Simulation summary

Within r²SCAN+rVV10, C12H12CdN10O2 [P21/c] is found to have a gap slope with pressure of -31.9 meV/GPa, a calculated gap slope with log volume of 0.85 eV, a calculated least direct gap slope with log volume of 0.85 eV and a hydrostatic bulk modulus of 26.8 GPa.
Within r²SCAN+rVV10, TeSe2 [P1] is found to have a gap slope with pressure of -127 meV/GPa, a calculated gap slope with log volume of 2.18 eV, a calculated least direct gap slope with log volume of 3.57 eV and a hydrostatic bulk modulus of 17.1 GPa.
Within r²SCAN, CuInAl4S8 (copper indium aluminum sulfide) [R3m] is found to have a gap slope with pressure of 10.2 meV/GPa, a calculated gap slope with log volume of -0.94 eV, a calculated least direct gap slope with log volume of -0.90 eV and a hydrostatic bulk modulus of 91.8 GPa.
Within r²SCAN, ordered inverse spinel In2MgO4 [P4122] is found to have a gap slope with pressure of 29.6 meV/GPa, a calculated gap slope with log volume of -4.60 eV, a calculated least direct gap slope with log volume of -4.51 eV and a hydrostatic bulk modulus of 156 GPa.